{"formula": "Cu4Al2InBS8", "sg": "C2", "xc": "PBEsol", "electron band mass [m_0]": 0.20}
{"formula": "O3W", "sg": "#113", "xc": "LAK", "remark": "doubtful", "electron band mass [m_0]": 0.39, "experiment": "O3W (P21/c): electron mass 0.9 m_e (298 K, approximate value)"}
{"formula": "SiSn", "sg": "F-43m", "case": "-0.75% biaxial strain in the (111) plane", "xc": "r2SCAN", "remark": "doubtful", "electron band mass [m_0]": 0.14}
{"formula": "AlGaMgO4", "sg": "#160", "xc": "PBEsol", "electron band mass [m_0]": 0.30}